First-principles data

At the LDA level, a neutral Hg vacancy in Cd2HgZnS4 [I-4] (32-atom cell) (remark: doubtful) shows a net spin magnetic moment per cell of 0.238 μ_B and a maximum local spin moment of 0.021 μ_B. According to HSE06+D3(BJ), Ta incorporated on the vanadium sublattice (Ta_V) in CdI2-type VTe₂ (site fraction 1/9) (remark: doubtful) has a net spin magnetic moment per cell of 13.35 μ_B. According to r2SCAN+rVV10, Mn substituting for Li in LiNbO2 [P63/mmc] (12.5% Mn) has a net spin magnetic moment per cell of 4.002 μ_B and a maximum local spin moment of 4.210 μ_B. At the r2SCAN+D3(BJ)-ATM level, vanadium incorporated on the Ge sublattice in thortveitite-type Sc₂Ge₂O₇ (12.5% V substitution) shows a net spin magnetic moment per cell of 1 μ_B and a maximum local spin moment of 0.777 μ_B. According to PBEsol+SOC, a neutral B vacancy (VB) in Al₃Ga₂BN₆ [R3] (48-atom host supercell) has a net spin magnetic moment per cell of 3 μ_B, a maximum local spin moment of 0.425 μ_B and a magnitude of the largest atomic orbital magnetic moment of 0.000 μ_B. At the PBEsol level, As incorporated on the O sublattice (AsO) in corundum-type In₂O₃ [R3̄c] (site fraction 1/24) shows a net spin magnetic moment per cell of 1.064 μ_B and a maximum local spin moment of 0.354 μ_B. According to r2SCAN+rVV10, Zr incorporated on the Al sublattice (ZrAl) in Al₂O₃ [Pbcn] (site fraction 1/16) (remark: doubtful: the cell isn't fully relaxed) has a net spin magnetic moment per cell of 1 μ_B and a maximum local spin moment of 0.476 μ_B. At the LDA+U level, Zn incorporated on the Ge sublattice (ZnGe) in scheelite HfGeO₄ (site fraction 1/4) shows a net spin magnetic moment per cell of 2 μ_B and a maximum local spin moment of 0.241 μ_B. At the r2SCAN level, I substituting for Te (site 2 of 2) in W2S2SeTe [P3m1] (1 in 6) (remark: doubtful) shows a net spin magnetic moment per cell of 0.001 μ_B and a maximum local spin moment of 0.000 μ_B. According to SCAN+rVV10, F substituting for O (site 2 of 2) in a sheet of ScOI (1 in 8) (remark: doubtful: the moment doesn't fit the electron count, so bands are partly filled on this k-mesh) has a net spin magnetic moment per cell of 0.568 μ_B and a maximum local spin moment of 0.118 μ_B. At the r2SCAN0 level, a neutral Si vacancy (site 5 of 6) in GeSi5 [R3] (48-atom cell) shows a net spin magnetic moment per cell of 0.000 μ_B and a maximum local spin moment of 0.000 μ_B. According to DD-RSH-CAM, Cl incorporated on the S sublattice (ClS) in ZrSSe [P6₃mc] (site fraction 1/8) (remark: doubtful) has a net spin magnetic moment per cell of 0.500 μ_B and a maximum local spin moment of 0.073 μ_B. According to r2SCAN, Si substituting for Zn in stannite Cu2ZnGeS4 [I-42m] (1 in 4) (remark: doubtful) has a net spin magnetic moment per cell of 0.389 μ_B and a maximum local spin moment of 0.036 μ_B. According to r2SCAN+D3(BJ)-ATM, Ag substituting for Cu (site 5 of 5) in Sc5Cu5O13 [P1] (1 in 10) has a net spin magnetic moment per cell of 4 μ_B and a maximum local spin moment of 0.601 μ_B. At the WC level, As substituting for Se in BaAl2S2Se2 [Cccm] (25% As) shows a net spin magnetic moment per cell of 1 μ_B and a maximum local spin moment of 0.308 μ_B. According to r2SCAN, a neutral native Sb interstitial (Sbᵢ) in Al₂Ga₅As₆Sb [R3m] (42-atom host supercell) (remark: doubtful: the moment doesn't fit the electron count, so bands are partly filled on this k-mesh) has a net spin magnetic moment per cell of 0.749 μ_B and a maximum local spin moment of 0.178 μ_B.